Sc₂S₂Se in Immm, [001] axis strained uniaxially by -1% by GGA-PBEsol => energy relative to the unstrained cell 0.522 meV/atom, uniaxial stress, positive in tension -0.656 GPa
RbBrF₂ in P6₃/mmc by PBE0-1/3+SOC (remark: without LO-TO splitting) => highest zone-center phonon frequency 520 cm⁻¹
InSnTe in R-3m by rVV10 => bulk modulus 27 GPa
IrRhZnSi in F-43m by GGA-PBEsol => elastic Debye temperature 312.6 K